formula & symmetry & system & method & remark & formation enthalpy [eV atom⁻¹] \\
\hline
Co$_{4}$AsP$_{3}$S$_{4}$ & Cm & - & GGA-PBEsol & - & -0.7 \\
C16H48Ge4Al2P2 & P-1 & - & r²SCAN+D3(BJ) & - & -0.2 \\
LiPt$_{2}$ & Fd-3m & - & r²SCAN+SOC & - & -0.4 \\
Al$_{3}$Cu$_{3}$Ru & R3m & - & SevenNet-l3i5 (machine-learned potential) & - & -0.2 \\
Y6TaO12 & R-3 & - & r2SCAN meta-GGA & doubtful: it includes the strain energy of another functional's geometry & -3.7 \\
PdPt$_{2}$Se$_{6}$ & P-31c & - & rVV10 & - & -0.3 \\
Mo$_{2}$As$_{2}$P & Imm2 & ordering with Imm2 symmetry, 30% of pairs unlike & revTPSS & doubtful: it includes the strain energy of another functional's geometry & -0.3 \\
InPt$_{3}$Mg$_{4}$ & P4/mmm & - & GGA-PBEsol & - & -0.6 \\
Nb2WMo5 & Imm2 & - & RPA@r²SCAN & - & -0.1 \\
LaBa$_{2}$SbO$_{6}$ & P4/mmm & - & DFT-LDA & doubtful: it includes the strain energy of another functional's geometry & -2.7 \\
NiCo$_{7}$ & Fm-3m & - & SevenNet-0 (machine-learned potential) & - & 0.0 \\
Li$_{2}$K$_{2}$SeTe & P4mm & - & SevenNet-0 (machine-learned potential) & - & -1.1 \\
SrCdS2O8 & R-3 & - & r2SCAN meta-GGA & - & -2.0 \\
Sn$_{2}$TiBaO$_{6}$ & P4mm & - & MACE-MPA-0 (machine-learned potential) & doubtful: it relaxed to a cell whose proportions differ from the given one's by over 8% & -2.4 \\
SnHfPb$_{2}$O$_{6}$ & Fm-3m & - & RPA@r²SCAN & - & -2.2 \\
AgCNTe & Pnnm & - & GGA-PBEsol & - & 0.4 \\